First-principles data

Crystal & Case & Method & Remark & Result \\
\hline
hydroxylated wurtzite ZnO(0001), with 5.6 bridging OH per nm² & surface Zn atom (bonded to 3 O, and to N of the adsorbate; 1.2 Å below the adsorbate-free surface's top heavy atom) beside the adsorbed product of the step O-H* + Sn(NMe2)4 → O-Sn(NMe2)3* + HNMe2, coverage 0.92 per nm² & r2SCAN+rVV10 & the slab has an unscreened polarization field; the product may have lower forms & minimum Zn–O bond length 1.97 Å; longest Zn–O bond length 2.03 Å; distance from surface Zn to the bonded N atom of the adsorbate 2.02 Å \\
bare amorphous InGaZnO4 & surface Zn atom (bonded to 3 O, and to Cl of the adsorbate; 1.7 Å below the adsorbate-free surface's top heavy atom) beside reacted SiHCl3 (split into Cl2HSi (on O and Zn) and Cl (on Ga)), coverage 0.86 per nm² & r2SCAN+rVV10 & one small patch, and a learned potential made the glass; other products may be lower & minimum Zn–O bond length 1.88 Å; longest Zn–O bond length 1.99 Å; distance from surface Zn to the bonded Cl atom of the adsorbate 2.42 Å \\